DFT results

At the r2SCAN level, rhombohedral Zr$_{2}$AlC (11$\bar{2}$0) (R$\bar{3}$m, #166) (8.2 Å thick) shows a surface energy per unit area of 2.22 J/m^2.
At the BEEF-vdW level, rhombohedral Hf$_{2}$ZrNbN$_{3}$ (11$\bar{2}$0) (R3m, #160) (4.8 Å thick) (remark: doubtful: it includes the strain energy of another functional's geometry) shows a surface energy per unit area of 2.20 J/m^2.
According to MACE-MPA-0 (machine-learned potential), the (11-20) surface of PbS (P63/mmc) (12.2 Å film) has a surface energy per unit area of 0.28 J/m^2.
At the PBEsol level, monoclinic NbV$_{3}$As$_{4}$Te$_{4}$ (C2, #5) shows a cell volume per atom of 19.2 Å^3/atom.
According to HSE06, monoclinic SrSnS$_{2}$ (010) (P2$_{1}$/m, #11) (6.2 Å thick) (remark: doubtful: it includes the strain energy of another functional's geometry) has a surface energy per unit area of 0.62 J/m^2.
According to optB88-vdW, Sb substituting for Sn (Sb$_{\mathrm{Sn}}$) in tetragonal Rh$_{3}$BSn (I4/mcm, #140) (1 out of 6) has an average DOS within approximately ±0.4 eV of the Fermi level of 0.498 states/eV per atom.
At the PBEsol level, CaPd4Ga2Al (R-3m) shows a softest optical mode frequency at q = 0 (negative if unstable) of 64.01 1/cm.
At the PBEsol level, Br substituting for Fe (Br$_{\mathrm{Fe}}$) (site 1 of 2) in orthorhombic FeSi$_{2}$ (doped with 12.5% bromine) shows a calculated gap between the highest occupied and lowest unoccupied levels of 0.000 eV.